| formula | space group | case | method | result |
|---|---|---|---|---|
| Y2Sc12Se15S | P-4m2 | - | r²SCAN | density of electronic states g(E) within roughly 0.4 eV on either side of the Fermi level 0.434 states/eV per atom |
| ScInN2 | P3m1 | (11-20) surface, 3.6 Å film | HSE06 | mean NN distance 2.010 angstrom; vertical distance between the film's topmost and bottommost nuclei 1.827 angstrom; shortest interatomic distance 1.939 angstrom |